DFT results

Mg4ScSe5 (I4/mmm) by MGGAC => electronic density of states near the Fermi level (within about 0.2 eV) 0.228 states/eV per atom
Ba4As2O (1 0 0) surface (I4mm), 12.6 Å thin film by DFT (PBEsol) => surface energy σ 0.6 J/m²
CaGa4O7 (C2/c), Ga-site W (site 2 of 2), 1 out of 8 by DFT (PBEsol) => total magnetic moment per cell 1 μB, maximum local spin moment 0.406 μB
RuBiPb (Fdd2) by PET-MAD-S 1.6 (machine-learned potential) => Debye temperature from elastic constants 212.2 K
Na2HgSe2 (1 1 0) surface (I4/mmm), 9.0 Å thin film by DFT-LDA => E_vac − E_CBM 4.0 eV
chalcopyrite CuGaTe2 (I-42d), Zr substituting for Cu, 1 in 8 by HSE06 hybrid DFT (remark: doubtful: the moment doesn't fit the electron count, so bands are partly filled on this k-mesh) => calculated maximum gap around the Fermi energy 0.216 eV, calculated E_gap (HOMO-LUMO) 0.000 eV, total magnetic moment per cell 1.991 μB, maximum local spin moment 0.977 μB [experiment: undoped CuGaTe2 (chalcopyrite, I-42d): band gap 1.24 eV (direct)]
WMo4Rh5 (P4/mmm) by DFT (PBEsol) => electronic density of states near the Fermi level (within about 0.4 eV) 0.630 states/eV per atom, Voigt–Reuss–Hill shear modulus 167.8 GPa, VRH-averaged elastic modulus E 424.9 GPa, elastic stiffness coefficient c11 611.4 GPa, elastic stiffness coefficient c12 93.99 GPa, elastic stiffness coefficient c13 200.6 GPa
ScZr2Au6 (C2/m), neutral Sc-on-Zr antisite, 27-atom cell, from the pure elements by PET-OMAD-S (machine-learned potential) => ΔE_f -0.6 eV
VW8 (I4/mmm), (100) surface, 14.1 Å film by HISS => work function φ 4.1 eV
Mn4FeAl5 (P4/mmm), (110) surface, 7.9 Å film by HSE06 hybrid DFT (remark: doubtful: it includes the strain energy of another functional's geometry) => surface energy σ 1.2 J/m²
zirconium tungstate (Pmn2_1), O-site Se (site 4 of 6), 1 out of 32 by r2SCAN meta-GGA => calculated maximum gap around the Fermi energy 2.564 eV, calculated E_gap (HOMO-LUMO) 2.564 eV [experiment: undoped ZrW2O8 (P213): band gap 4.0 eV (powder)]
Au4Ag7 (P-6m2), neutral missing Au atom (10-fold site), supercell of 33 atoms by DFT (PBEsol) => electronic density of states near the Fermi level (within about 0.4 eV) 0.281 states/eV per atom
ZnAt2 (I-42d), neutral At on the Zn site, Zn-rich limit, 30-atom supercell by HSE06 hybrid DFT => ΔE_f 4.3 eV
MgSc4C2S (P-6m2), neutral missing Sc atom (6-fold site), supercell of 32 atoms by HSE06 hybrid DFT => electronic density of states near the Fermi level (within about 0.4 eV) 0.247 states/eV per atom
SrSnF6 (R-3), Sn-site In, 1 out of 4 by r2SCAN meta-GGA => calculated maximum gap around the Fermi energy 6.587 eV, calculated E_gap (HOMO-LUMO) 0.000 eV
Zr2Pt3Si4 (1 1 0) surface (Cmce), 10.1 Å thin film by r2SCAN meta-GGA => work function φ 4.6 eV